RPBE predicts that diffusive transport of ruthenium along the Σ3[1-10](112) symmetric tilt GB in molybdenum (bcc) (remark: the same calculation in r2SCAN missed its lab check) has a segregation energy from the Mo lattice interior, most stable bulk site as reference (negative = stable segregation) of -0.41 eV. r²SCAN predicts that dissolved Re in OsAl [Pm-3m] (rich limits set by the pure elements or spontaneous vacancies, ignoring other compounds) (remark: this method missed its lab check; this route is in doubt) has an equilibrium E_a for Os-vacancy-assisted diffusion from the ground-state site, Os-rich of 5.02 eV and an equilibrium activation energy Q for diffusion via Os vacancies in the Al-rich limit, measured from its lowest-energy site of 3.31 eV. harmonic transition-state theory on RPBE//rev-vdW-DF2 predicts that the reaction Si3H8* → SiH3SiH2SiH2* + H* on Si-terminated tetragonal MoSi2(112) precovered with 5.6 I per nm² (1.24 nm² cell) (remark: the surface itself rearranges; the barrier may be far too high, as the path may not begin at the reactant's lowest pose; the layer rearranges into a higher form than its reference, and a lower one may exist; the search may have missed a lower arrangement of the layer; the reactant is unbound in this method, so this means little) has a base-10 logarithm of the forward reaction rate constant in s⁻¹ at 200 °C of -8.8, a base-10 logarithm of the forward reaction rate constant in s⁻¹ at 300 °C of -5.1 and a base-10 logarithm of the forward reaction rate constant in s⁻¹ at 400 °C of -2.5. transition-state theory on r²SCAN+rVV10 predicts that the reaction O-Ta(NMe2)4* → O-TaH(NMe2)3* + MeN=CH2 (β-hydride elimination; following O-H* + Ta(NMe2)5 → O-Ta(NMe2)4* + HNMe2; the grafted Ta is bonded to one O of the surface) on α-cristobalite SiO2(101) slab with 4.9 single Si–OH groups per square nanometer of surface (1.63 nm² cell) (remark: not checked against measurements; a lower path may exist; the products lie above the transition state; the saddle may be that of another motion) has a log10 of the barrier-crossing rate constant (k in s⁻¹) at 100 °C of -9.9, a log10 of the barrier-crossing rate constant (k in s⁻¹) at 200 °C of -5.0, a log10 of the barrier-crossing rate constant (k in s⁻¹) at 300 °C of -1.8 and a log10 of the barrier-crossing rate constant (k in s⁻¹) at 400 °C of 0.5.